First-principles data

According to r²SCAN, Mg(BrO$_{3}$)$_{2}$ in P2$_{1}$/c, monoclinic has a volume of 16.0 Å3/atom.
At the r²SCAN level, rock-salt ScC in Fm-3m shows a crystallographic density D$_{x}$ of 3.69 g cm⁻³, an E$_{coh}$ per atom of 6.07 eV atom⁻¹ and a density of states at the Fermi level of 0.68 per eV per atom. Experimentally, ScC (Fm-3m) has a density of 3.59 g/cm³.
According to r²SCAN, LaPtP in P6$_{3}$/mmc, hexagonal (no spin) has a volume of 21.2 Å3/atom.
According to r²SCAN, CaGd2TlN in P4/mmm has a largest atom-resolved magnetic moment of 6.98 μB, a magnetisation μ$_{0M}$ of 0.00 T, an abs(P(E$_{F}$)) of 12 % and an energy by which FM order is favored over the best competing order of -2.8 meV per magnetic atom.
According to r2SCAN+U, La$_{4}$Co$_{2}$O$_{9}$ in C2, monoclinic has a crystallographic density D$_{x}$ of 6.91 g cm⁻³ and an energy relative to competing phases of 73 meV per atom.
At the PBEsol level, Sc$_{3}$Mn$_{2}$P$_{3}$ in P4/nmm, tetragonal (remark: the magnetic order is undecided) shows a largest atom-resolved magnetic moment of 1.64 μB, a magnetisation μ$_{0M}$ of 0.33 T, an abs(P(E$_{F}$)) of 9 % and an energy by which FM order is favored over the best competing order of 0.0 meV per magnetic atom.
At the r²SCAN level, Zr$_{10}$Sb$_{7}$ in P-31m, trigonal (no spin) shows an E$_{f}$ of -0.83 eV atom⁻¹.
At the r²SCAN level, Nb5VN10 in Cm shows a calculated VBM–CBM gap of 1.01 eV.
According to derived from the filling of voids (a learned potential's choice of filling), Ca$_{4}$Ga$_{3}$ in P4/mmm, tetragonal (element: Li) has a Li insertion capacity of 71 mAh/g.
At the PBE level, U$_{3}$Sb$_{4}$Te$_{2}$ in Immm, orthorhombic shows a net spin moment of 0.21 μB per atom.
According to r2SCAN disordered spins, mean field, CsFeO$_{2}$ in I-42d, tetragonal (transition: Néel) has a mean-field Néel temperature T_N from disordered spin configurations of 1785 K.
According to HSE06, Ba$_{2}$FeO$_{3}$ in Immm, orthorhombic has a calculated VBM–CBM gap of 1.94 eV.